Calculated properties

crystal, space group, method, distance to the next valence band [eV]
Mg2PBr, R-3m, r2SCAN, 0.00
TlSnS3, P-1, r2SCAN+rVV10, 0.36
Rb2CdTiS4, Pmmn, r2SCAN+rVV10, 0.14
C11H15N5O6, P2_1, r2SCAN+rVV10, 0.00
Ir2Se3, R-3c, r2SCAN, 0.15
LiSr2AtO6, C2/m, r2SCAN, 0.09
Ag5AuF6, C2/m, r2SCAN, 0.14
KScP2S6, Fdd2, r2SCAN+rVV10, 0.00
Bi2Te2Se, P2_1/m, r2SCAN+rVV10, 0.06
C20H40N4P2, P-1, r2SCAN+rVV10, 0.73
Li3PaI2Cl6, C2/m, r2SCAN+rVV10, 0.00
PbMgSn2Br8, P2/m, r2SCAN+rVV10, 0.14